An N atom (bonded to 2 C) of intact adsorbed 1,2,4-triazole on Mo(110), with half a layer of O in threefold hollows (2×1) (coverage 0.89 per nm²) was studied in r2SCAN+rVV10, where its minimum N–C bond length equals 1.33 Å, its maximum N–C bond length equals 1.34 Å and its height h above the top non-H atom of the adsorbate-free slab equals 3.3 Å.
Within r2SCAN+rVV10, an N atom (in C8H19HfN2; bonded to 2 C and Hf) of the adsorbed product of the step O-Hf(NEt2)3* → O-Hf(NEt2)(NEtCHMe)* + HNEt2 (earlier: Hf(NEt2)4 binds at O-H and loses NEt2 as HNEt2) on (101)-oriented α-cristobalite SiO2 with a single-silanol surface concentration of 4.9 × 10¹⁴ cm⁻² (adsorbed at an areal density of 0.61/nm²) (remark: the product may have lower forms) is found to have a minimum N–C bond length of 1.44 Å, a maximum N–C bond length of 1.47 Å, an interatomic distance between bonded N and Hf atoms of 1.94 Å and a height h above the top non-H atom of the adsorbate-free slab of 2.7 Å.